| crystal | space group | case | functional | average outward displacement of the defect's nearest neighbors [Å] | largest atomic shift in the host crystal [Å] |
|---|---|---|---|---|---|
| monoclinic Mg2InAl3O8 | Cm | neutral missing O atom (v_O) (site 7 of 8), 56-site supercell | PBE | -0.034 | 0.050 |
| orthorhombic InAlPSb | Pmm2 | neutral Al antisite on the In site (Al_In), 32-site supercell | PBE | -0.143 | 0.147 |